Within DFT (LDA), indium orthoarsenate (space group Cmcm) is found to have a direction-averaged hole mass mh (harmonic mean) of 1.590 m_0, an isotropic shear modulus μ (Hill approximation) of 41.37 GPa, an isotropic Young's modulus in the Voigt–Reuss–Hill (VRH) scheme of 106.0 GPa, a ν_VRH of 0.281 and a longitudinal sound velocity vl (polycrystalline) of 4.945 km/s.